Simulation summary

an adsorbate layer of NO on NiAl(100) with Al termination (slab cell with a surface area of 1.0 nm²) was studied in optB88-vdW//rev-vdW-DF2 (remark: not checked against measurements; at best metastable in rev-vdW-DF2; lies above a mixture of thinner and denser layers in rev-vdW-DF2), where its average binding energy per adsorbate at 10.0 per nm², with negative meaning bound equals -3.52 eV.

an adlayer of NO on Rh(100) (1.16 nm² cell) was studied in r2SCAN+rVV10//rev-vdW-DF2 (remark: at best metastable in rev-vdW-DF2; a forced packing, past saturation), where its average binding energy per adsorbate at 15.5 per nm², with negative meaning bound equals -1.91 eV.